Computed values

## Ba<sub>2</sub>ScWO<sub>6</sub> in I4/mmm, tetragonal
r²SCAN+U results
largest site-resolved magnetic moment: 0.41 μ_B
net magnetization: 0.00 T
energy change from FM to the most stable non-FM ordering: -35.1 meV per magnetic atom

## Li<sub>4</sub>SnS<sub>4</sub> in C2, monoclinic
GGA-PBEsol results
net magnetization: 0.0 μB/atom

## Mn<sub>9</sub>O<sub>8</sub>Cl<sub>2</sub> in P-4m2, tetragonal, transition: Curie
r²SCAN fit to orders results
paramagnetic Curie temperature θ<sub>p</sub> by total-energy mapping of magnetic orders: -1642 K

## Mn<sub>4</sub>NBr<sub>5</sub> in P31m, trigonal
r²SCAN+U+rVV10 results
computed E<sub>gap</sub>: 2.7 eV

## Cr3TiO4 in Cmmm
r²SCAN+U results
enthalpy of formation: -2.0 eV/atom

## PuNi3-type GdFe<sub>3</sub>
GGA-PBE results
net magnetization: 0.3 μB/atom
observed: saturation moment per atom 0.468 μB

## C6H2O2NBr3 in C2/c
r²SCAN+D4 results
enthalpy of formation: 0.1 eV/atom

## La<sub>2</sub>MnCo<sub>6</sub> in I4<sub>1</sub>/amd, tetragonal
GGA-PBE results
enthalpy of formation: 0.0 eV/atom

## K<sub>2</sub>CdSn in Cmcm, orthorhombic
HSE06 under pressure (with r²SCAN's cells and pressures) results
dE_g/d(ln V) (HSE06): 0.75 eV
change in the lowest direct HSE06 energy gap per unit volumetric strain: 0.21 eV

## Fe2GeN3 in C2221
r²SCAN results
enthalpy of formation: -0.1 eV/atom

## Tc<sub>3</sub>Ge in R-3m, rhombohedral
r²SCAN results
largest site-resolved magnetic moment: 0.76 μ_B
net magnetization: 0.00 T
abs((N_↑ − N_↓)/(N_↑ + N_↓)) at E<sub>F</sub>: 0.0 %
energy change from FM to the most stable non-FM ordering: -21 meV per magnetic atom

## FePS in P2<sub>1</sub>/c, monoclinic
HSE results
computed direct band gap: 2.29 eV